Task: estimate the r²SCAN result for Ni2GeSi [P4/nmm].
Answer: formation energy -0.3 eV per atom

Task: estimate the r²SCAN result for Ta3HgN [Cmcm].
Answer: formation energy -0.4 eV per atom